Calculated properties

[hybrid DFT (HSE06)] weberite-type Na₂Te₂O₇, point defect Mg_Na (site 1 of 2), 1 of 8 replaced: theoretical maximum bandgap in the neighbourhood of the Fermi energy = 2.187 eV, theoretical gap between the highest occupied and lowest unoccupied levels = 0.000 eV
[hybrid DFT (HSE06)] CaCu₂GeSe₄ (I4̄2m), (100) surface plane, 6.1 Å thin film: mean nearest-neighbour distance = 2.425 Å, film thickness t from the outermost nuclear positions = 5.725 Å, shortest interatomic distance = 2.357 Å
[hybrid DFT (HSE06)] Sc4AlN5 (I4/m): theoretical maximum bandgap in the neighbourhood of the Fermi energy = 1.303 eV, theoretical gap between the highest occupied and lowest unoccupied levels = 1.303 eV
[DFT (LDA)] thortveitite-type Lu₂Si₂O₇ (remark: doubtful: it includes the strain energy of another functional's geometry): formation energy per atom = -3.50 eV/atom
[r2SCAN+SOC] La₇Bi₃N₂ (I4/mmm), point defect V_Bi⁰ (12-fold site), 24-atom host supercell, chemical potentials taken from the elemental phases (remark: doubtful: it includes the strain energy of another functional's geometry): defect formation enthalpy ΔHf = 4.15 eV
[DFT (r2SCAN)] NbMoCr₂C₂ (P4mm), point defect Hᵢ⁰, 24-atom host supercell, chemical potentials taken from the elemental phases: defect formation enthalpy ΔHf = 0.15 eV
[DFT (r2SCAN)] CaAu₂Al (Pnma), (100) surface plane, 11.2 Å thin film: work function φ = 4.25 eV
[DFT (LDA)] KCrOsO₆ (P312), (112̄0) surface plane, 10.2 Å thin film (remark: not the ground state): D(E) averaged from about 0.2 eV below to about 0.2 eV above EF = 0.397 states/eV per atom, spin polarization P close to the Fermi level = 9.61 %, largest atomic spin magnetic moment = 1.798 Bohr magnetons
[PET-OMat-S (machine-learned potential)] InGa3P3Sb (P3m1): bulk elastic modulus = 58 GPa
[DFT (PBEsol)] MgYAu₄Zn₂ (R3̄m), (112̄0) surface plane, 6.7 Å thin film: γ_surf = 1.10 J/m²
[WC] In₄SnTe₅ (I4/mmm): D(E) averaged from about 0.2 eV below to about 0.2 eV above EF = 0.511 states/eV per atom
[hybrid DFT (HSE06)] InGaAsSb (Cm), (010) surface plane, 10.8 Å thin film: conduction band minimum below the vacuum level = 3.85 eV
[DFT (r2SCAN)] Rb5H3Cl2 (C2/m), neutral Rb vacancy (12-fold site), 30-atom cell: total spin moment ms of the cell = 1 Bohr magnetons, largest atomic spin magnetic moment = 0.204 Bohr magnetons
[SG4] Hf4ZrC2N3 (I4mm): D(E) averaged from about 0.4 eV below to about 0.4 eV above EF = 0.254 states/eV per atom
[hybrid DFT (HSE06)] Sc₄FeRh₃ (I4/mmm), (100) surface plane, 6.7 Å thin film (remark: doubtful: it includes the strain energy of another functional's geometry): γ_surf = 1.57 J/m²
[BEEF-vdW] Nb₃As₂P (Imm2), point defect As_P⁰, simulation box of 36 atoms: D(E) averaged from about 0.4 eV below to about 0.4 eV above EF = 0.283 states/eV per atom